First-principles data

When the O atom (of those within 4 Å) whose 1s level changes most at an O vacancy (charge +2) in amorphous In-Zn oxide (In:Zn = 2:1) is calculated with r²SCAN with half a core hole (remark: such values missed their lab check; a learned potential made the glass; some sites aren't minima in HSE06; some sites include a lasting rearrangement of the glass), the O K-edge XAS onset energy averaged over the 4 sites coordinated by 3 In (at a cross section of 0.25 Mb, broadened by 1 eV, aligned to the experimental ZnO peak) is 530.95 eV, the average O K-edge XAS onset for the 9 atoms with 3 In and 1 Zn nearest neighbors (σ_abs = 0.25 Mb, 1 eV broadening, calibrated against the measured peak of ZnO) is 531.11 eV, the O K-edge XAS onset energy averaged over the 12 sites coordinated by 4 In (at a cross section of 0.25 Mb, broadened by 1 eV, aligned to the experimental ZnO peak) is 531.01 eV, the site-averaged O K-edge XANES centroid (35 sites, range 528–548 eV, broadening 1 eV, aligned to the experimental ZnO peak) is 538.27 eV, the O K-edge XANES centroid energy (min. of 35 sites, range 528–548 eV, broadening 1 eV, calibrated to the expt. ZnO peak) is 537.75 eV and the highest O K-edge XAS centroid among 35 sites (528–548 eV window, 1 eV broadening, aligned to the experimental peak of ZnO) is 538.68 eV.
We ran r²SCAN + one-dimensional multiphonon theory with HSE06 coupling on a Pd substitutional on Zr in monoclinic zirconium oxide (total magnetization (μB): 2 for q = +2, 1 for q = +1, metastable minimum for q = +1) (remark: the same atoms are lower as another defect; one charge would lose its carrier to a band; the host also self-traps holes; from an extrapolated curve; such values missed their lab check badly, and real capture can be far faster) and found that its direct NMP hole capture cross section, 300 K, charge state +1 is 5.9e-22 cm².
We ran r²SCAN on a Ga atom (bonded to 4 O; 3.90 Å from the defect) at an O vacancy (charge +2; the missing O was bonded to 3 Ga; nearest metals Ga at 1.6 Å, Ga at 2.0 Å, Ga at 2.1 Å, Ga at 3.6 Å and Ga at 3.6 Å) in amorphous form of Ga₂O₃ (remark: such values missed their lab check; a learned potential made the glass; includes a lasting rearrangement of the glass; the sign means little, as η is near 1) and found that its C_Q(⁷¹Ga) is 9.6 MHz and its EFG tensor asymmetry is 0.96.
We ran rev-vdW-DF2 on the dissociation of adsorbed HI into adsorbed H and I on Ir(111) with 7.8 preadsorbed CO per nm² (in-plane cell area 1.03 nm²) (remark: this method missed its lab check on clean surfaces' barriers; the layer rearranges into a higher form than its reference, and a lower one may exist; the saddle is mainly another motion than the bond's breaking) and found that its reverse activation barrier from the separately adsorbed products is 1.68 eV.
We ran HISS on a vacancy on the O sublattice complexed with an Al substitutional on Hf in m-hafnium dioxide (O site type: 3 × Hf at mean 2.08 Å, spin polarization 0 μB at q = +1 and 1 μB at q = 0) (remark: such barriers missed their lab check, and real ones can be far lower) and found that its electron capture barrier Eb (classical, CCD, initial charge state q = +1) is 0.05 eV and its Marcus-theory energy barrier to electron capture, initial charge +1 is 0.04 eV.
When the aqueous-phase hydrolysis of the W-O linkage by water in the WO₂(OH)-OWO₂OH cluster representing WO₃ (pure-water hydrolysis, 2 explicit water molecules added) is calculated with ωB97M-V/SMD//B3LYP-D4 (remark: this method missed its lab check; rough, as its top isn't a saddle; the metal has fewer neighbors than in many solids, so may react far more easily than its film; the metal may hold too few waters; ωB97M-V's barriers on metals are below measured ones; forms with a further bridge, which can be much lower, were left out), the Gibbs free energy barrier at 25 °C (largest rise from the reactants or any preceding minimum) is 24.0 kJ mol⁻¹ and the log10(k_Eyring/s⁻¹) per bond at 25 °C in pure water is 8.6.
We ran r²SCAN+rVV10 on the reaction O-Cr(acac)2* + H2O → O-Cr(OH)(acac)* + Hacac (co-reactant's ligand exchange; following O-H* + Cr(acac)3 → O-Cr(acac)2* + Hacac; the grafted Cr is bonded to one O and one OH of the surface) on α-cristobalite SiO₂(101) terminated by 4.9 non-geminal single silanol groups per nm² (A = 1.63 nm² per surface cell) and found that its new Cr-O bond length in the product is 1.87 Å and its new H-O bond length in the product is 0.98 Å.
We ran rev-vdW-DF2 on N/PtSi(011) (Si-terminated surface) (a, b, c labelled so that b < a < c, 1.3 N atoms per square nanometre, lowest-energy site) (remark: metastable, as a structure with a displaced host atom lies lower) and found that its height of N relative to the top atomic plane of the clean surface is 0.46 Å, its N–Si NN distance is 1.72 Å, its N–Pt NN distance is 2.11 Å and its Bader effective charge of N is -1.31 e.
We ran r²SCAN on r²SCAN+rVV10 geometries on an O atom (bonded to 2 H, and to Si of the surface) of intact adsorbed H2O on clean β-Si₃N₄(101̄0) surface (adsorbed at an areal density of 0.76/nm²) and found that its net Bader charge of the oxygen atom in the ground state is -1.42 e.
We ran r²SCAN+rVV10 on Sr-doped t-ZrO₂ (P42/nmc) with 3.12% cation substitution, 1.56% charge-compensating and 3.12% uncompensated O vacancies per O site (fully relaxed Zr₃₁SrO₆₁ supercell, one special quasi-random structure) (remark: not checked against measurements) and found that its ε∞ (mean) is 5.42.
We ran harmonic transition-state theory on RPBE//rev-vdW-DF2 on Si₃H₈* → SiH₃SiH₂SiH₂* + H* over Si-terminated tetragonal MoSi₂(112) in the presence of 1.8 C₆H₆ per nm² (in-plane cell area 1.65 nm²) (remark: the reactant is unbound in this method, so this means little) and found that its log10 kf(200 °C) in s⁻¹ is 4.9, its log10 kf(300 °C) in s⁻¹ is 6.1 and its log10 kf(400 °C) in s⁻¹ is 6.9.
We ran r²SCAN on an O atom (bonded to 1 In and 2 Ga; 2.71 Å from the defect) at an O vacancy holding one H (charge +1; as H on metal; the missing O was bonded to 1 In and 2 Ga; nearest metals In at 1.6 Å, Ga at 1.9 Å, Ga at 3.2 Å, In at 3.2 Å and Ga at 3.3 Å) in a-In-Ga-O (cation ratio In:Ga = 2:1) (remark: not checked against measurements; a learned potential made the glass; includes a lasting rearrangement of the glass; without the cell's charged background, about 0.2 eV higher per unit of positive charge; with the core hole its sign may differ) and found that its initial-state O 1s core-level binding energy shift relative to the O average in the defect-free film is -0.23 eV and its initial-state chemical shift of the O 1s XPS binding energy from the same atom's defect-free value is -0.49 eV.
We ran r²SCAN+rVV10//rev-vdW-DF2 on the surface reaction BF₂_ads → BF_ads + F_ads on single-crystal Rh(100) (remark: not checked against measurements) and found that its surface reaction energy ΔE, each adsorbate in its own cell is 0.00 eV.
We ran HSE06-D3//r²SCAN+rVV10 on PH₃ adsorbate on Si(111) with a complete Si–F termination layer (molecular adsorbate, areal density 0.87 nm⁻²) (remark: not checked against measurements; an idealized termination) and found that its adsorption energy (negative if bound) is -0.23 eV.
When the reaction Ru(cod)(CO)3* → Ru(cyclo[CCH2CH2CHCHCH2CH2CH])(CO)3* + H* on Ru(0001) (cod: 1,5-cyclooctadiene) is calculated with harmonic transition-state theory on rev-vdW-DF2 (remark: this method missed its lab check on barriers; a ligand is bound by another atom than usual; an adsorbate's ring lies on the surface, and has nearly left its metal), the 300 °C reverse rate constant per site at unit coverages, log10(k/s⁻¹) is 4.5.
We ran TASK on an N vacancy near the SiO₂/Al₀.₂₅Ga₀.₇₅N interface, polar faces of Al₀.₂₅Ga₀.₇₅N (5.9 Å into Al₀.₂₅Ga₀.₇₅N from interface 2, N-face Al₀.₂₅Ga₀.₇₅N (0001̄) / SiO₂, mixed 2 Al, 2 Ga coordination) (remark: one site in one model; not converged with the cell's size; an unsure charge correction; the same calculation in HSE06 missed its lab check) and found that its disproportionation energy U_eff for 2 D^q → D^(q+1) + D^(q−1), q = +2 is 0.13 eV and its disproportionation energy U_eff for 2 D^q → D^(q+1) + D^(q−1), q = +1 is 2.03 eV.
We ran HSE06 on a K substitutional on Ga in alpha-gallium(III) nitride (net charge -1, electron spin 1/2, roughly Cs local symmetry) and found that its spin population summed over all Ga atoms is -0.02 electrons, its spin population summed over all K atoms is 0.04 electrons and its spin population summed over all N atoms is 0.98 electrons.
When the reaction Sc* + F* + Ga(NMe2)3(g) → Sc(NMe2)* + GaF(NMe2)2(g) at a top Sc atom (originally bonded to 6 F) on ScF3(100) at its sixfold site (1.62 nm² cell) is calculated with RPBE//r²SCAN+rVV10 (remark: not checked against measurements), the energy change on ligand uptake is 0.83 eV.
When a Re substitutional on Ga in AlGa₃P₄ (space group P4̄3m) (chemically ordered alloy) is calculated with HSE06 (remark: spin-orbit coupling matters here, and is left out; less sure for a partly filled d or f shell), the (0/+) donor level above the valence band is 0.59 eV, the (0/+) donor level below the conduction band is 1.70 eV, the (−/0) acceptor level above the valence band is 1.88 eV and the (−/0) acceptor level below the conduction band is 0.41 eV.
We ran r²SCAN on an O atom (bonded to 3 In; 3.62 Å from the defect) at interstitial H (charge -1; as a hydroxyl; nearest metals In at 2.5 Å, In at 2.7 Å, In at 2.8 Å, Ga at 2.8 Å and Ga at 2.9 Å) in amorphous phase of In-Ga-Zn-O with 10:1:1 cation stoichiometry (remark: not checked against measurements; a learned potential made the glass; it may ionize in a larger cell; metals trap two of the electrons, and in HSE06 such forms are almost never as stable as charge +1; without the cell's charged background, about 0.2 eV higher per unit of positive charge; with the core hole its sign may differ) and found that its initial-state O 1s core-level binding energy shift relative to the O average in the defect-free film is -0.63 eV and its initial-state chemical shift of the O 1s XPS binding energy from the same atom's defect-free value is 0.35 eV.
When vacancy-assisted Zr migration in TaN (tantalum mononitride) (space group P6̄2m) (on the Ta sublattice, in a pair with one Ta vacancy) is calculated with PBEsol on r²SCAN geometries (remark: not checked against measurements; may not be converged with the cell's size), the impurity–vacancy binding energy (positive if attractive) is -0.17 eV.
When the TS for gas-phase activation of Cl₂ by RhCl₃ via oxidative addition to form RhCl₅ (singlet PES) is calculated with ωB97X-D3(BJ) (remark: spin-contaminated), the r_Cl–Cl (bond being broken) is 2.76 Å, the MBO of the breaking Cl–Cl bond is 0.21, the Rh-Cl distance of the shorter forming bond is 2.21 Å, the transition-state Mayer bond order of the shorter forming Rh-Cl bond is 0.94, the Rh···Cl distance, longer forming bond is 4.01 Å and the longer forming Rh-Cl bond, Mayer bond order is 0.03.
When a C atom (bonded to H, 2 C and Zr; one of 5 alike) of intact adsorbed ZrCp(NMe2)3 on (110) surface of molybdenum with a 2×1 superstructure of oxygen in threefold hollows at half-monolayer coverage (adsorbed at an areal density of 0.89/nm²) is calculated with r²SCAN ΔSCF on r²SCAN+rVV10 geometries (remark: not checked against measurements; at best metastable, as a reacted form is lower; a charge-transfer final state, so the main line may lie higher), the core-level C 1s binding-energy shift (relative to C bonded to H, 2 C and Zr in gaseous ZrCp(NMe2)3, after adding the adsorbate-free surface's work function) is 0.16 eV.
We ran r²SCAN on a Si substitutional on Al in RuAl (ruthenium monoaluminide) (space group Pm3̄m) (CsCl-type structure, 108-site supercell) (remark: not checked against measurements) and found that its energy preference over Si substituting on the Ru sublattice, under Ru-rich conditions is 2.47 eV.
When a vacancy on the O sublattice complexed with an Y substitutional on Hf in zircon-type hafnium orthosilicate (lowest-energy configuration for each charge state) is calculated with HSE06 (remark: the pair may not be bound; not checked against measurements), the (2−/−) double acceptor level above the valence band is 6.94 eV, the d(ET − EV)/dp, -1/-2 level is 14 meV/GPa and the pressure coefficient of the (-1/-2) transition level relative to the conduction band, as depth below the CBM is 10 meV/GPa.
We ran r²SCAN+rVV10 with HSE06 band edges on a Se substitutional on As in Al₄AsSb₃ (space group P4̄3m) (ordered phase of the alloy, optimal growth conditions for incorporation, chemical potentials of -1.65 eV (Se) and -1.22 eV (As) relative to their elemental references) (remark: not checked against measurements) and found that its E_form at the VBM (q = +1) is -0.41 eV and its midgap formation energy is 0.30 eV.
We ran TASK on the B_C–H complex near the interface between SiO₂ and the polar faces of 4H-SiC (interface 1 (SiO₂ on the silicon face, (0001), of 4H-SiC), 6.4 Å into the 4H-SiC) (remark: one site in one model; the passivant doesn't stay bonded at the defect; the same calculation in HSE06 missed its lab check) and found that its ε(0/-2) − E_VBM, 4H-SiC is 2.54 eV.
When a surface Al atom (bonded to 3 N, and to Cl of the adsorbate; 1.8 Å below the adsorbate-free surface's top heavy atom) beside intact adsorbed SiMe3Cl on AlN(0001), with three F for every four top Al atoms (coverage 1.00 per nm²) is calculated with r²SCAN ΔSCF on r²SCAN+rVV10 geometries (remark: its lab check passed, but had no case like this; the slab has an unscreened polarization field; the slab's own field lowers the top's lines by roughly 0.55 eV against the substrate's; its calibration, in a metal, may not carry over; at best metastable, as a reacted form is lower; a bond of the surface opens), the EB(Al 2p3/2) (adsorbate-free surface E_vac = 0, calibrated to one experimental line) is 80.52 eV.
When a Si vacancy defect near the (111) Si/Si₃N₄ interface (site with 4 bonded Si neighbours, 3.7 Å into Si from interface 1) is calculated with HSE06 (remark: one site in one model; the defect moves or rebonds away from this site), the net spin magnetic moment in charge state 0 is 0.00 μB and the shortest Si-Si distance across the vacancy in charge state 0 is 3.07 Å.
When Nb hopping between interstitial positions in Pd₂Si (dipalladium silicide) (space group P6̄2m) is calculated with RPBE on r²SCAN geometries (remark: not checked against measurements; a lower, disordered structure isn't counted), the Em along [001] is 2.03 eV, the activation energy for migration in three dimensions is 3.00 eV and the highest saddle-point energy along the Nb diffusion path relative to bulk Nb is 3.28 eV.
When oxygen vacancy in amorphous gallium–zinc oxide (Ga:Zn atomic ratio 5:1) (S4 (174-atom structural model)) is calculated with r²SCAN (remark: a learned potential made the glass; not checked against measurements; the RPA puts such levels lower in energy), the E_CBM − ε(+2/0), each charge state in its own ground-state site is 0.34 eV.
We ran r²SCAN on an O atom (bonded to 3 Ga at 1.84 to 1.94 Å) in amorphous Ga-Zn oxide (Ga:Zn = 2:1) (defect-free, quenched sample 4) (remark: such values missed their lab check; a learned potential made the glass) and found that its ¹⁷O NMR quadrupolar coupling parameter C_Q is 4.20 MHz and its EFG tensor asymmetry is 0.40.